Relaxed structures from a DFT study of an O vacancy near the interface of amorphous SiO2 on β-Ga2O3(010)

They can include metastable forms and reference structures, such as a clean host or a free molecule. Learned potentials proposed many of the starting structures, and made any amorphous part.

A periodic cell (Ga128O351Si80), relaxed in HSE06:
559
Lattice="9.5114 11.2917 0 -14.9839 11.2917 0 0 0 24.9266" pbc="T T T"
O 1.212 3.108 0.108
O -1.515 14.4 0.12
O -6.229 16.431 0.338
O -2.307 2.742 0.44
O -3.492 5.143 0.355
O -5.038 14.03 0.442
Ga -5.522 5.103 0.535
Ga -2.472 6.748 0.496
O -4.622 10.51 0.529
O 7.617 10.509 0.523
Ga -8.251 16.396 0.508
Ga -5.207 18.036 0.477
Ga 0.217 4.544 0.57
Ga -2.512 15.835 0.58
Ga -10.873 12.202 0.676
Ga 1.373 12.203 0.696
O -7.644 7.042 0.79
O 4.602 7.04 0.762
O -3.839 8.082 0.789
O -8.24 9.621 0.812
O 4.006 9.622 0.817
O -8.867 12.653 0.826
O 3.379 12.656 0.843
O -9.722 15.471 0.754
O 2.513 15.478 0.788
O -6.578 19.372 0.774
O 1.121 6.103 0.885
O -1.603 17.39 0.897
O 0.484 8.78 0.975
Ga -6.659 10.393 0.997
Ga 5.585 10.399 1.001
Ga -14.409 11.235 1.013
Ga -2.163 11.238 1.029
O -12.768 11.96 1.021
O -0.52 11.96 1.037
O -2.232 20.07 0.969
Ga 2.881 6.425 1.191
Ga 0.153 17.706 1.224
O -4.244 18.108 2.05
O -1.511 6.814 2.071
O -0.716 4.136 2.17
Ga 0.405 7.451 2.213
Ga -9.326 9.551 2.233
Ga 2.92 9.558 2.239
O -2.239 9.806 2.206
O -3.446 15.426 2.178
Ga -2.323 18.744 2.212
O -4.979 21.097 2.191
O 0.006 1.19 2.319
O -5.32 5.904 2.283
O -2.73 12.484 2.33
Ga -10.523 15.127 2.275
Ga 1.721 15.126 2.313
O -8.055 17.197 2.256
Ga -2.493 3.416 2.396
Ga -6.581 7.221 2.404
Ga 5.668 7.223 2.372
O -5.902 8.943 2.372
O 6.342 8.947 2.359
O -10.451 10.956 2.363
O 1.793 10.957 2.386
Ga -7.887 12.838 2.409
Ga 4.357 12.842 2.425
O -11.2 13.421 2.359
O 1.048 13.42 2.376
O -7.135 14.521 2.376
O 5.106 14.527 2.391
Ga -5.221 14.702 2.394
O 3.17 5.148 2.473
O -9.812 7.726 2.502
O 2.436 7.725 2.486
Ga -3.974 9.084 2.506
O -6.621 11.495 2.514
O 5.621 11.498 2.521
Ga -13.089 13.059 2.476
Ga -0.84 13.057 2.496
O 0.433 16.439 2.516
Ga -6.716 20.379 2.49
Ga 0.284 4.307 3.735
O -2.998 4.828 3.748
Ga -2.362 6.571 3.728
Ga -1.082 9.938 3.722
Ga -2.452 15.598 3.748
Ga -7.735 15.874 3.734
O -5.734 16.121 3.726
Ga -5.101 17.865 3.701
Ga -3.824 21.228 3.707
Ga -1.012 0.897 3.789
O -2.218 2.271 3.832
O 1.534 2.973 3.845
Ga -5.008 4.583 3.765
O 0.874 6.061 3.829
O 0.034 8.501 3.79
O -8.278 9.645 3.844
Ga -3.744 12.185 3.801
O -4.951 13.559 3.833
O -1.864 17.352 3.842
O -2.71 19.793 3.782
O -7.515 6.943 3.932
O 4.736 6.941 3.9
O -3.631 7.893 3.872
O 3.963 9.644 3.852
Ga -6.458 10.22 3.948
O -4.419 10.442 3.883
O 7.823 10.446 3.873
O -12.704 11.689 3.892
O -0.456 11.69 3.908
Ga -10.671 11.967 3.892
Ga 1.575 11.97 3.921
O -8.859 12.607 3.932
O 3.387 12.609 3.946
O -1.203 14.266 3.862
O -9.557 15.286 3.855
O 2.683 15.289 3.895
O -6.374 19.186 3.854
Ga 2.88 6.338 3.97
Ga 5.781 10.224 3.953
Ga 0.14 17.626 4.015
O -0.043 1.085 5.347
O -0.688 4.051 5.278
O -1.45 6.725 5.323
Ga 0.373 7.349 5.346
O -2.04 9.706 5.316
Ga -13.194 12.993 5.346
O -7.212 14.479 5.344
O -3.429 15.343 5.29
O -7.959 16.995 5.321
O -4.196 18.02 5.296
Ga -2.367 18.642 5.348
O -4.791 21.005 5.299
Ga -2.522 3.45 5.356
O 3.168 5.1 5.398
O -5.23 5.704 5.35
Ga -6.467 7.05 5.446
Ga 5.792 7.054 5.406
O -9.896 7.628 5.412
O 2.365 7.622 5.399
O -5.887 8.835 5.389
O 6.353 8.842 5.373
Ga -3.879 9.098 5.405
Ga -9.26 9.385 5.364
Ga 2.979 9.397 5.373
O -10.501 10.735 5.403
O 1.746 10.748 5.436
O -2.776 12.379 5.357
Ga -7.842 12.737 5.447
Ga -0.943 12.996 5.37
O -11.215 13.27 5.37
O 1.029 13.278 5.384
O 5.029 14.488 5.361
Ga -5.254 14.728 5.357
Ga -10.572 15.03 5.38
Ga 1.666 15.037 5.426
Ga -6.629 20.396 5.386
O -6.641 11.353 5.465
O 5.597 11.358 5.473
Ga 4.397 12.746 5.465
O 0.424 16.402 5.456
O -2.261 2.203 6.815
O 1.541 2.862 6.827
Ga 0.334 4.235 6.791
O -3.008 4.727 6.826
O -5.002 13.485 6.819
O -1.196 14.157 6.848
Ga -2.41 15.523 6.808
Ga -7.743 15.775 6.835
O -5.756 16.016 6.811
Ga -5.204 17.792 6.824
O -6.407 19.18 6.838
Ga -1.042 0.851 6.865
Ga -5.023 4.484 6.866
O 0.918 5.989 6.873
Ga 2.929 6.257 6.902
Ga -2.442 6.497 6.869
O 4.792 6.835 6.927
O -3.644 7.883 6.858
O 0.14 8.465 6.906
O -8.286 9.544 6.923
O 3.957 9.533 6.929
Ga -1.044 9.861 6.869
Ga -6.43 10.107 6.921
Ga 5.8 10.121 6.929
O -4.398 10.386 6.896
O 7.829 10.395 6.891
O -12.689 11.635 6.894
O -0.439 11.634 6.908
Ga -10.711 11.881 6.931
Ga -3.77 12.141 6.877
O -8.893 12.473 6.934
O 3.35 12.483 6.949
O -9.577 15.177 6.926
O -1.837 17.28 6.889
O -2.623 19.758 6.902
Ga -3.798 21.153 6.851
O -7.467 6.848 6.968
Ga 1.533 11.902 6.989
O 2.641 15.201 6.98
Ga 0.182 17.542 6.987
Ga -2.497 3.328 8.316
O -0.66 3.974 8.304
O 3.183 4.984 8.345
Ga -13.203 12.956 8.289
Ga -0.926 12.956 8.316
O -7.248 14.358 8.325
O 5.005 14.36 8.326
Ga -5.238 14.61 8.322
O -3.413 15.241 8.312
Ga -6.654 20.368 8.349
O -0.02 0.976 8.392
O -5.15 5.667 8.387
O -1.466 6.635 8.442
Ga 0.382 7.238 8.431
O 2.393 7.535 8.414
O -9.906 7.568 8.42
O -5.911 8.796 8.41
O 6.317 8.802 8.402
Ga -3.893 9.065 8.363
O -2.033 9.601 8.408
O -6.674 11.309 8.429
O -2.739 12.261 8.395
O -7.904 16.948 8.372
O -4.237 17.919 8.388
Ga -2.386 18.516 8.427
O -4.799 20.918 8.384
Ga -6.429 6.984 8.509
Ga 5.821 6.994 8.468
Ga -9.296 9.327 8.456
Ga 2.955 9.325 8.471
O -10.519 10.703 8.491
O 1.734 10.695 8.526
O 5.53 11.3 8.451
Ga -7.926 12.639 8.484
Ga 4.293 12.656 8.511
O -11.215 13.238 8.453
O 1.02 13.245 8.467
O 0.409 16.347 8.473
Ga -10.491 14.996 8.55
Ga 1.691 15.021 8.609
O -2.933 4.561 9.736
O -5.675 15.847 9.741
O -2.133 2.117 9.831
O 1.456 2.763 9.794
Ga 0.312 4.191 9.823
Ga 2.932 6.133 9.8
O -3.708 7.784 9.784
O -4.888 13.374 9.829
O -1.3 14.037 9.823
Ga -2.456 15.449 9.844
O -6.475 19.085 9.759
Ga -4.901 4.345 9.871
O 1.015 5.891 9.887
Ga -2.524 6.369 9.937
O 4.74 6.851 9.95
Ga -6.454 10.111 9.865
Ga 5.737 10.101 9.886
O -4.424 10.339 9.877
O 7.793 10.347 9.883
Ga -3.711 12.019 9.94
Ga 8.512 12.024 9.941
Ga -7.629 15.634 9.863
O -1.85 17.171 9.925
Ga -5.281 17.67 9.88
Ga -3.82 20.985 9.942
O -7.476 6.867 9.995
O 0.073 8.255 10.009
O 3.896 9.502 10.023
O -8.313 9.589 9.981
Ga -1.045 9.668 9.965
O -12.712 11.468 9.974
O -0.462 11.452 9.999
Ga -10.786 11.944 9.982
O -8.97 12.481 10.005
O 3.269 12.47 10.033
Ga 0.147 17.557 9.974
O -2.808 19.502 10.014
Ga 1.492 11.807 10.14
O -9.488 15.4 10.058
O 2.771 15.392 10.064
O -7.129 14.377 11.216
O 5.127 14.367 11.205
Ga -2.512 3.253 11.275
O 3.457 5.125 11.332
O -9.877 7.539 11.319
Ga -4.114 8.748 11.31
Ga -13.224 12.933 11.254
Ga -0.972 12.913 11.272
Ga -5.258 14.47 11.296
Ga -9.675 17.061 11.35
Ga -6.873 20.052 11.293
O -0.615 3.889 11.401
Ga -6.961 5.731 11.367
O -5.045 5.695 11.393
O -2.328 9.566 11.401
O 0.86 13.144 11.441
O -11.385 13.174 11.391
O -3.388 15.096 11.426
O 0.742 16.331 11.352
O -7.764 17.002 11.376
O -5.089 20.877 11.377
O 6.277 9.116 11.5
O -5.94 9.156 11.507
O -6.836 11.406 11.487
O 5.38 11.364 11.492
O 0.063 0.826 11.583
Ga 2.953 8.902 11.582
Ga -9.193 9.19 11.582
O -2.684 12.099 11.593
Ga -8.002 12.838 11.556
Ga 4.257 12.831 11.568
Ga -2.158 18.432 11.641
O -2.449 6.061 11.735
Ga 0.928 7.3 11.701
O -5.145 17.438 11.683
O -10.651 10.365 11.812
O 1.616 10.424 11.757
Ga -11.53 14.826 12.142
Ga 0.713 14.784 12.207
O 1.655 3.185 12.517
Si -3.883 6.215 12.494
Si -2.254 10.762 12.494
Si -6.576 17.53 12.462
Si -5.007 22.059 12.482
Si 5.483 10.108 12.567
Si -6.695 10.168 12.574
O -1.102 14.439 12.554
Si 0.337 4.199 12.743
O 0.713 5.734 12.708
O -0.016 8.545 12.69
O -2.805 19.774 12.702
O -4.118 7.757 12.825
Si -2.445 15.407 12.777
O -2.152 16.955 12.761
O -6.853 19.058 12.813
O -2.411 2.385 12.863
O 4.087 9.451 12.926
O -12.978 11.051 12.88
O -0.718 11.094 12.877
O -5.179 13.609 12.897
O -8.1 9.553 12.974
Si -11.728 9.929 12.98
Si 0.558 10.005 12.96
O 3.193 12.843 13.002
O -9.083 12.863 12.977
O -7.172 6.263 13.125
O 5.057 6.299 13.096
O -3.22 10.439 13.701
O 1.888 15.045 13.73
O -10.379 15.082 13.68
O -6.014 21.738 13.655
O -3.849 5.307 13.818
O -5.82 10.648 13.816
O 6.362 10.621 13.807
O -6.5 16.585 13.761
O -0.369 3.54 14.038
O -3.133 14.754 14.077
Si 3.01 13.827 14.214
Si -9.26 13.862 14.178
Si -1.699 2.621 14.267
Si 4.542 5.423 14.303
Si -4.469 13.857 14.304
Si 1.823 16.683 14.331
O -11.21 9.966 14.51
O 1.073 10.036 14.495
Si 7.729 10.903 14.613
O 4.366 14.525 14.645
O -7.911 14.584 14.585
Si -4.469 10.877 14.655
O 3.001 5.563 14.794
O 0.276 16.811 14.817
O -1.472 1.157 14.951
Si -3.964 4.261 15.027
O -4.199 12.42 15.022
Si -6.7 15.568 14.989
O -2.614 3.454 15.297
O -5.398 14.704 15.31
O -9.939 13.145 15.426
O 2.325 13.099 15.454
O -9.453 16.766 15.545
O -6.702 5.452 15.577
O 1.294 7.53 15.569
O -1.447 18.771 15.599
Si 1.239 9.149 15.837
Si -11.01 9.097 15.855
O -4.57 9.93 15.941
O 7.654 9.985 15.926
Si 2.323 6.359 16.052
Si -0.407 17.605 16.071
O -4.311 4.982 16.421
O -5.182 7.413 16.442
O -7.05 16.324 16.362
O -7.949 18.744 16.395
O -9.6 9.542 16.497
O 2.638 9.582 16.511
O -7.08 9.222 16.55
O 5.156 9.271 16.558
Si -8.356 17.218 16.643
Si -5.61 5.893 16.682
O -8.661 7.094 16.742
O 3.582 7.133 16.725
Si -5.515 8.94 16.793
Si 6.722 8.978 16.774
O 0.11 9.492 16.946
O -12.125 9.463 16.968
Si -10.356 13.325 16.96
Si 1.9 13.299 16.983
O 1.627 5.298 17.086
O -11.871 12.788 17.056
O 0.38 12.774 17.072
O -1.099 16.547 17.111
Si -8.444 8.647 17.163
Si 3.796 8.682 17.165
O -10.283 14.883 17.401
O 1.977 14.857 17.421
O -9.392 12.496 17.957
O 2.854 12.471 17.99
O -8.884 16.919 18.147
O -6.15 5.609 18.184
O 0.823 1.87 18.319
O 6.95 9.133 18.345
O -1.92 13.169 18.31
O -1.703 2.103 18.381
O -5.311 9.131 18.363
O -4.442 13.413 18.381
O 8.816 10.943 18.477
O -3.452 10.954 18.469
Si -12.638 12.683 18.471
Si -0.402 12.68 18.478
O -6.988 13.284 18.524
O 5.258 13.277 18.529
Si 1.104 5.476 18.635
Si -12.278 9.669 18.568
Si -0.041 9.676 18.552
O -0.504 5.379 18.739
Si -9.701 15.648 18.72
Si 2.545 15.626 18.745
O -3.241 16.663 18.748
Si -1.631 16.749 18.652
O -8.549 8.636 18.782
O 3.697 8.65 18.784
Si -0.494 1.194 18.925
Si -3.238 12.495 18.918
O 1.607 6.963 18.962
O -1.187 8.651 19.011
O -12.692 11.166 18.959
O -0.478 11.162 18.962
O -1.125 18.238 18.968
O -3.932 19.956 19.019
Si -2.961 2.651 19.224
Si -8.455 13.046 19.161
Si 3.799 13.032 19.181
Si -5.701 13.95 19.227
O -2.827 4.253 19.323
O -5.569 15.552 19.338
O -10.932 9.426 19.427
O 1.312 9.446 19.403
Si -4.406 9.976 19.358
Si 7.845 9.97 19.355
O -11.858 13.623 19.517
O 0.374 13.61 19.536
Si -9.886 8.211 19.603
Si 2.352 8.231 19.596
O 3.369 14.539 19.613
O -8.876 14.559 19.584
O -10.869 16.104 19.729
O 1.37 16.084 19.743
O 1.63 4.439 19.772
O -1.116 15.721 19.802
Si -1.675 5.254 19.85
Si -4.408 16.546 19.862
O -2.418 6.649 20.089
O -5.143 17.944 20.106
Si -2.131 8.214 20.227
O -3.543 8.953 20.227
Si -4.871 19.511 20.234
O -6.293 20.231 20.232
Si 3.006 3.754 20.291
Si 0.261 15.032 20.311
O -5.319 10.835 20.37
O 6.928 10.835 20.359
O -8.544 12.034 20.404
O 3.723 12.02 20.425
O -0.562 1.153 20.559
O -3.3 12.452 20.553
O -5.692 13.402 20.751
O 6.561 13.404 20.751
O -9.574 7.842 21.125
O 2.649 7.865 21.122
Si -4.787 12.138 21.198
Si 7.459 12.133 21.196
O -0.997 4.843 21.278
O -3.723 16.136 21.287
O -1.443 8.596 21.633
O -4.178 19.914 21.632
Si -9.232 11.689 21.835
O -10.747 12.232 21.829
O 1.508 12.228 21.841
Si 3.024 11.69 21.852
O -11.767 14.701 21.856
O 0.481 14.692 21.875
O -9.018 10.122 22.152
O 3.239 10.125 22.179
Si -9.371 8.595 22.533
Si 2.873 8.598 22.536
Si -1.145 4.214 22.741
O -4.887 11.882 22.738
O 7.346 11.873 22.735
Si -3.866 15.506 22.75
O -0.268 2.863 22.833
Si -11.556 13.308 22.76
Si 0.699 13.3 22.776
O -2.982 14.16 22.84
O -2.728 3.849 22.945
O -5.448 15.131 22.944
O -8.438 12.517 22.968
O 3.811 12.529 22.981
O -13.079 12.747 22.953
O -0.822 12.735 22.972
O 4.103 7.745 23.212
O -8.146 7.756 23.235
Si -1.869 8.72 23.17
Si -4.609 20.02 23.168
O -10.703 8.442 23.436
O -3.41 9.309 23.371
O -6.148 20.611 23.366
O 1.554 8.44 23.454
Si 0.757 2.112 23.837
O -1.897 7.283 23.846
Si -1.968 13.402 23.85
O -4.642 18.572 23.823
O -0.834 9.712 23.907
O -3.577 21.003 23.922
O -8.601 17.553 24.026
O -0.836 5.016 24.108
O -5.871 6.262 24.052
O -3.568 16.31 24.12
Si -6.941 7.431 24.228
Si 5.311 7.428 24.203
O -10.92 13.499 24.198
O 1.337 13.496 24.212
O -6.004 8.802 24.296
O 6.24 8.801 24.277
Si -3.234 3.749 24.449
Si -7.961 12.875 24.422
Si 4.281 12.885 24.438
O -7.474 14.448 24.39
O 4.764 14.46 24.409
Si -5.963 15.032 24.444
O -0.151 0.887 24.508
Si -11.534 9.438 24.461
Si 0.711 9.439 24.468
O -10.698 10.776 24.475
O 1.55 10.776 24.495
O -2.881 12.181 24.52
Ga -4.777 12.256 24.467
Ga 7.464 12.259 24.463
Si -4.432 9.11 24.576
Si -7.174 20.403 24.566
O -6.639 11.958 24.779
O 5.604 11.968 24.789
